DFT results

## Zr₂TaGeO₈ (P4̄m2, #115)
DFT (PBE) results
remark: doubtful: it includes the strain energy of another functional's geometry
formation enthalpy: -2.62 eV atom⁻¹

## VHf₃CN₃ (Amm2, #38)
SCAN results
remark: doubtful
volume per atom: 11.1 Å³/atom

## MnBi2Te4, sheet, +6% biaxial strain in its plane
DFT (PBEsol) results
electron affinity (EA): 4.78 eV

## ZrHfSi₂O₈ (P2, #3)
DFT (PBE) results
volume per atom: 11.4 Å³/atom